Computed values

1. Pt₂Mo (I4/mmm, no. 139): r2SCAN mean Mo Bader volume 12.4 Å3, mean Pt Bader volume 16.6 Å3